Computed values

We ran rev-vdW-DF2 on Ac2SiBr2 (space group P-3m1) and found that its elastic stiffness constant C33 is 21.58 GPa, its elastic stiffness constant C44 is 13.70 GPa and its Poisson's ratio ν_H in the Hill approximation is 0.257. When InAl3PAs3 (space group P3m1) is calculated with r²SCAN, the elastic stiffness constant C33 is 157.6 GPa, the elastic stiffness constant C44 is 33.12 GPa, the Poisson's ratio ν_H in the Hill approximation is 0.268, the Vickers hardness (empirical model) is 6.139 GPa, the longitudinal acoustic velocity (polycrystalline average) is 5.672 km/s and the S-wave velocity of the polycrystalline material is 3.195 km/s. We ran GGA-PBEsol on Li₄Au₃Sb (space group #139) and found that its elastic stiffness constant C33 is 74.54 GPa, its elastic stiffness constant C44 is 43.30 GPa, its Poisson's ratio ν_H in the Hill approximation is 0.290, its longitudinal acoustic velocity (polycrystalline average) is 3.171 km/s, its S-wave velocity of the polycrystalline material is 1.725 km/s and its Θ_D (elastic) is 229.2 K. We ran GGA-PBEsol on Ba₂TiSnO₆ (space group #123) and found that its elastic stiffness constant C33 is 302.3 GPa, its elastic stiffness constant C44 is 106.6 GPa, its Poisson's ratio ν_H in the Hill approximation is 0.238, its longitudinal acoustic velocity (polycrystalline average) is 6.726 km/s, its S-wave velocity of the polycrystalline material is 3.942 km/s and its Θ_D (elastic) is 549.4 K. We ran r²SCAN on Ta₂W₂Ir (space group #139) and found that its elastic stiffness constant C33 is 420.4 GPa, its elastic stiffness constant C44 is 92.75 GPa and its Poisson's ratio ν_H in the Hill approximation is 0.375. We ran r²SCAN on MoPd₇ (space group #187) and found that its elastic stiffness constant C33 is 346.0 GPa, its elastic stiffness constant C44 is 45.82 GPa, its Poisson's ratio ν_H in the Hill approximation is 0.362, its longitudinal acoustic velocity (polycrystalline average) is 4.964 km/s, its S-wave velocity of the polycrystalline material is 2.309 km/s and its Θ_D (elastic) is 314.8 K. We ran r²SCAN on W2Mo5 (space group I4/mmm) and found that its elastic stiffness constant C33 is 509.7 GPa, its elastic stiffness constant C44 is 117.8 GPa, its Poisson's ratio ν_H in the Hill approximation is 0.296, its longitudinal acoustic velocity (polycrystalline average) is 6.037 km/s, its S-wave velocity of the polycrystalline material is 3.248 km/s and its Θ_D (elastic) is 431.1 K. We ran r2SCAN+D3(BJ) on SnPt₂S₃Se₃ (space group #156) and found that its elastic stiffness constant C33 is 28.66 GPa, its elastic stiffness constant C44 is 14.98 GPa, its Poisson's ratio ν_H in the Hill approximation is 0.237 and its directionally averaged hole effective mass (harmonic mean) is 1.135 m_0. When Sc2OsPd (space group P4/mmm) (on the lattice of Sc2OsNi) is calculated with HSEsol, the elastic stiffness constant C33 is 323.7 GPa, the elastic stiffness constant C44 is 77.75 GPa, the Poisson's ratio ν_H in the Hill approximation is 0.305, the longitudinal acoustic velocity (polycrystalline average) is 5.566 km/s, the S-wave velocity of the polycrystalline material is 2.950 km/s and the Θ_D (elastic) is 392.3 K. We ran GGA-PBEsol on RuIn₂ (space group #140) (keeping the RuSn₂ lattice) and found that its elastic stiffness constant C33 is 78.27 GPa, its elastic stiffness constant C44 is 64.17 GPa, its Poisson's ratio ν_H in the Hill approximation is 0.149, its longitudinal acoustic velocity (polycrystalline average) is 3.616 km/s, its S-wave velocity of the polycrystalline material is 2.322 km/s and its Θ_D (elastic) is 283.4 K. We ran HSE on Sc₄GaC₂Bi (space group #187) and found that its elastic stiffness constant C33 is 192.3 GPa, its elastic stiffness constant C44 is 53.35 GPa, its Poisson's ratio ν_H in the Hill approximation is 0.229, its longitudinal acoustic velocity (polycrystalline average) is 5.756 km/s, its S-wave velocity of the polycrystalline material is 3.411 km/s and its Θ_D (elastic) is 429.5 K. When ZrTaSTe₃ (space group #156) is calculated with rVV10, the elastic stiffness constant C33 is 45.36 GPa, the elastic stiffness constant C44 is 13.89 GPa and the Poisson's ratio ν_H in the Hill approximation is 0.251. We ran r2SCAN+rVV10 on CaH2S2 (space group P-3m1) and found that its elastic stiffness constant C33 is 26.33 GPa, its elastic stiffness constant C44 is 11.44 GPa and its Poisson's ratio ν_H in the Hill approximation is 0.278. We ran GGA-PBEsol on Ca3SnSe4 (space group P4/mmm) and found that its elastic stiffness constant C33 is 121.7 GPa, its elastic stiffness constant C44 is 20.72 GPa, its Poisson's ratio ν_H in the Hill approximation is 0.250, its longitudinal acoustic velocity (polycrystalline average) is 4.622 km/s, its S-wave velocity of the polycrystalline material is 2.668 km/s and its Θ_D (elastic) is 298.6 K. When BaHSI (space group #186) is calculated with GGA-PBEsol, the elastic stiffness constant C33 is 27.40 GPa, the elastic stiffness constant C44 is 7.52 GPa, the Poisson's ratio ν_H in the Hill approximation is 0.352, the longitudinal acoustic velocity (polycrystalline average) is 2.663 km/s, the S-wave velocity of the polycrystalline material is 1.274 km/s and the Θ_D (elastic) is 133.9 K. We ran GGA-PBEsol on Y₄PdAu₂Zn (space group #166) (keeping the Y₄PdCu₂Zn lattice) and found that its elastic stiffness constant C33 is 176.9 GPa, its elastic stiffness constant C44 is 35.13 GPa, its Poisson's ratio ν_H in the Hill approximation is 0.346, its longitudinal acoustic velocity (polycrystalline average) is 4.217 km/s, its S-wave velocity of the polycrystalline material is 2.046 km/s and its Θ_D (elastic) is 249.3 K.